rev-vdW-DF2 predicts that the band of the Si-H stretch of SiH bonded to Ge and two Si (one mode per cell) at the reacting site after the step SiH2Cl* → SiH* + HCl(g) (at two bonded surface atoms (Ge-SiH2Cl and Ge-H)) on otherwise H-covered Si(110) (1.3 nm² cell) (remark: the product may have lower forms) has a mean length of the stretching bonds of 1.509 Å. PBEsol predicts that the band of the O-H stretch of hydrogen-bonded OH bonded to Ge (one mode per cell) at the reacting site after the step O-H* + Hf(NEtMe)4 → O-Hf(NEtMe)3* + HNEtMe on Ge(100)-(2×1), with one OH and one H on each dimer, and every OH on the same side of the row (1.3 nm² cell) (remark: the product may have lower forms) has a mean length of the stretching bonds of 1.011 Å. PBEsol predicts that the band of the O-H stretch of OH bonded to Si (one mode per cell) at the reacting site after the step O-H* + SiH3(NiPr2) → O-SiH3* + HNiPr2 on (101)-oriented alpha-cristobalite SiO2 with 4.9 Q3 Si-OH surface sites per nm² (cell area 1.6 nm²) (remark: the product may have lower forms) has a mean length of the stretching bonds of 0.979 Å. PBEsol gives the band of the symmetric N-C stretch of CH3 bonded to N (mixed with the rock of CH3 bonded to N; one mode per cell) at the reacting site after the step O-H* + SiMe2(NMe2)2 → O-SiMe2(NMe2)* + HNMe2 on hydroxylated (-111) surface of monoclinic HfO2 with 2.3 terminal OH/nm² and 2.3 bridging OH/nm² (cell area 1.3 nm²) (remark: the product may have lower forms) a mean length of the stretching bonds of 1.480 Å. rev-vdW-DF2 gives the band of the antisymmetric N-H stretch of hydrogen-bonded NH2 bonded to Si (the lower in wavenumber of 2 such; 3 modes per cell) at the reacting site after the step N-MoF5* + N2H4 → N-MoF4(NHNH2)* + HF (earlier: MoF6 binds at N-H and loses F as HF; one surface proton had also moved) on β-Si3N4(0001) with surface densities of 6.0 nm⁻² for NH2 and 6.0 nm⁻² for NH (cell area 1.5 nm²) (remark: the product may have lower forms) a mean length of the stretching bonds of 1.023 Å. PBEsol gives the band of the Mo-O stretch of O bonded to Al and Mo (one mode per cell) at the reacting site before the step O-MoF5* + H2O → O-MoF4(OH)* + HF (earlier: MoF6 binds at O-H and loses F as HF) on hydroxyl-terminated α-Al2O3(0001) (15.3 μ-OH/nm²) (cell area 1.4 nm²) a mean length of the stretching bonds of 1.763 Å. rev-vdW-DF2 gives the band of the Ge-H stretch of GeH bonded to three Si (one mode per cell) on Si0.5Ge0.5(100), with OH on each dimer's Si and H on its Ge, on alternate sides of the row (cell area 1.2 nm²) (remark: one random arrangement of the alloy) a mean length of the stretching bonds of 1.558 Å. PBEsol gives the band of the Al-N stretch of NH2 bonded to Al (mixed with the motion of the slab's own bonds; one mode per cell) at the reacting site after the step N-H* + Hf(NEtMe)4 → N-Hf(NEtMe)3* + HNEtMe on AlN(10-10) with NH2 and H coadsorbed one per site on all first-layer Al and N atoms respectively (cell area 0.9 nm²) (remark: the product may have lower forms) a mean length of the stretching bonds of 1.840 Å. PBEsol gives the band of the O-H stretch of hydrogen-bonded OH bonded to Si (mixed with the N-H stretch of hydrogen-bonded NH bonded to two Si; the lower in wavenumber of 2 such; one mode per cell) on amorphous Si2N2O with 1.7 NH2/nm², 3.4 OH/nm² and 3.4 NH/nm² (cell area 1.2 nm²) (remark: one small patch, and a learned potential made the glass) a mean length of the stretching bonds of 0.993 Å.